Simulation summary

According to HLE17, Y2ScInN4 in I-4m2 has a median energy of the optical transitions of 4.811 eV.
According to HSE06, ClFYb in P4/nmm (at 3 GPa) has a median energy of the optical transitions of 12.47 eV.
According to r2SCAN, CaNbVO6 in P-1 (P-1 order with 33% unlike pairs) has a median energy of the optical transitions of 6.886 eV and an energy relative to the Cm order of -8.896 meV/atom.
According to r2SCAN, InNbO8P2 in C2/m (at 6 GPa) has a median energy of the optical transitions of 5.075 eV.
According to HSE06+BSE, H2Ca2O3 in P-3m1 (-0.8% uniaxial strain along [11-20]) has a median energy of the optical transitions of 9.001 eV.
According to LDA, O6Sc3Y in R-3 has a median energy of the optical transitions of 7.733 eV.
According to PBEsol, IO6ScSn in P312 (remark: doubtful: two programs disagree under PBEsol) has a median energy of the optical transitions of 5.164 eV.
According to PBEsol, Fr2NaLiSe2 in P-4m2 (-3% uniaxial strain along [100]) has a median energy of the optical transitions of 5.188 eV, an energy relative to the unstrained cell of 2.479 meV/atom and a uniaxial stress, positive in tension of -0.823 GPa.